Compound; Space group; Case; lab value; Method; Remark; Result
AlCo₇; Fm-3m; [001] axis strained uniaxially by +1.5%; -; PBEsol; -; lowest optical phonon at the zone centre (negative if imaginary) 90.89 cm⁻¹
YPt2Al; P63/mmc; -; -; PBEsol; -; resistivity at 300 K 17.3 μΩ cm
calcium chloride (CaCl₂); R-3m; -; CaCl2 (orthorhombic, Pnnm): density = 2.22 g/cm³; r²SCAN+D3(BJ); -; "lattice constant a 4.114 Å; density 2.257 g/cm³; mean distance to the nearest neighbour 2.746 Å"
CuAg₃; I4/mmm; -; -; PET-MAD-S 1.6 (machine-learned potential); -; "shear modulus (Hill average) 42.12 GPa; Young's modulus (Hill average) 110.5 GPa; elastic constant C11 124.5 GPa; elastic constant C12 88.41 GPa; elastic constant C13 80.19 GPa; elastic constant C33 133.6 GPa"
KLiCdO2; P3m1; -; -; HSE06; -; computed smallest direct gap 2.530 eV
In₂TeSe; R3m; -; -; mBEEF; -; computed smallest direct gap 0.592 eV
Cd4PbS4Se; R3m; -; -; r²SCAN0+SOC; -; computed band gap 2.56 eV
CsInF3; Fm-3m; -; -; r²SCAN; -; volume 20.6 Å³ per atom
Mg₂TeF₂; I4/mmm; -; -; r²SCAN; -; volume 15.3 Å³ per atom
InSr₂NaI₆; R3; -; -; PBEsol; -; formation energy -1.51 eV per atom
Al₂MgSe₄; P-42m; -; -; r²SCAN; doubtful; hole mass (harmonic mean over directions) 0.891 m_e
LaBa₂AsO₆; C2/m; -; -; r²SCAN; -; volume 14.9 Å³ per atom